DFT results

| Formula | Symmetry | Case | Theory | Ionization potential [eV] |
|---|---|---|---|---|
| MgSbSe2Br | C2/m | (100) surface, 13.0 Å film | TASK | 5.7 |
| La2NBi | P4/nmm | (100) face, t_film = 11.9 Å | r²SCAN | 2.9 |